DFT results

Calculations on Cd on the Ga site next to Cd on the Ga site in wurtzite GaN in P63mc, no. 186 (charge +1, spin 3/2, about C1 symmetry, nucleus: Ga with 4 N at 1.90 to 1.96 Å, 4.09 Å from the atom with the most spin) with DD-PBE0 on HSE06 geometries yield a nuclear quadrupole coupling constant (NQCC) of gallium-69 of 16.0 MHz and an atomic spin population (Voronoi partitioning) of -0.002 electrons. With PBEsol on HSE06 geometries, we obtain for N on O's site next to S on O's site in β-Ga2O3 in C2/m (charge 0, spin 1/2, on the O site with 3 Ga at a mean 1.91 Å and the O site with 3 Ga at a mean 1.87 Å, about C1 symmetry, nucleus: Ga with 2 O at 1.82 to 1.84 Å, 1 N at 1.86 Å and 1 S at 2.19 Å, 1.86 Å from the atom with the most spin) (remark: this charge is never the stable one) a nuclear quadrupole coupling constant (NQCC) of gallium-69 of -21.9 MHz and an atomic spin population (Voronoi partitioning) of -0.001 electrons. With DD-PBE0 on HSE06 geometries, we obtain for Ga on the Si site next to Ga on the Si site in low quartz (SiO2) (charge -1, spin 1/2, about C1 symmetry, nucleus: Ga with 4 O at 1.78 to 1.90 Å, part of the defect, 1.9 Å from the atom with the most spin) a nuclear quadrupole coupling constant (NQCC) of gallium-69 of 36.0 MHz and an atomic spin population (Voronoi partitioning) of -0.005 electrons. With DD-PBE0 on HSE06 geometries, we obtain for Li on the Mg site next to Ga on the Mg site in rock-salt MgO (charge -1, spin 1/2, about C2v symmetry, nucleus: Ga with 4 O at 2.03 to 2.19 Å, part of the defect and with the most spin) (remark: this charge is never the stable one) a nuclear quadrupole coupling constant (NQCC) of gallium-69 of 9.87 MHz and an atomic spin population (Voronoi partitioning) of 0.413 electrons. Calculations on Ga on the Hf site next to C on the O site in ordered Hf0.5Zr0.5O2 in Pc, no. 7 (polar orthorhombic phase, Hf and Zr in alternate (001) planes, charge 0, spin 1/2, on the O site with 2 Hf and 1 Zr at a mean 2.11 Å, about C1 symmetry, nucleus: Ga with 3 O at 1.83 to 1.97 Å and 1 C at 1.90 Å, part of the defect, 1.9 Å from the atom with the most spin) with DD-PBE0 on HSE06 geometries (remark: this charge is never the stable one) yield a nuclear quadrupole coupling constant (NQCC) of gallium-69 of -74.4 MHz and an atomic spin population (Voronoi partitioning) of 0.011 electrons. Calculations on an In vacancy next to N on the O site in Ga1 In1 O4 Zn1 in P2/m, no. 10 (Ga and Zn ordered in rows, charge +1, spin 1/2, on the In site with 6 O at a mean 2.19 Å and the O site with 1 Ga and 3 In at a mean 2.15 Å, about C1 symmetry, nucleus: Ga with 5 O at 1.86 to 2.11 Å, 2.95 Å from the atom with the most spin) with r2SCAN on HSE06 geometries yield a nuclear quadrupole coupling constant (NQCC) of gallium-69 of 27.0 MHz and an atomic spin population (Voronoi partitioning) of 0.003 electrons. With DD-PBE0 on HSE06 geometries, we obtain for Li on the Al site next to Ga on the Al site in 2H-AlN (charge 0, spin 1, about Cs symmetry, nucleus: Ga with 4 N at 1.92 to 1.95 Å, part of the defect, 3.17 Å from the atom with the most spin) a nuclear quadrupole coupling constant (NQCC) of gallium-69 of 12.8 MHz and an atomic spin population (Voronoi partitioning) of -0.004 electrons. With PBEsol on HSE06 geometries, we obtain for Ga on the Si site next to Be on the Si site in 4H-SiC (4H polytype, charge 0, spin 1/2, on the hexagonal site of Si and the hexagonal site of Si, about C1 symmetry, nucleus: Ga with 4 C at 1.97 to 2.09 Å, part of the defect, 3.57 Å from the atom with the most spin) (remark: not fully relaxed; probably depends on the cell's size) a nuclear quadrupole coupling constant (NQCC) of gallium-69 of 32.4 MHz and an atomic spin population (Voronoi partitioning) of 0.005 electrons.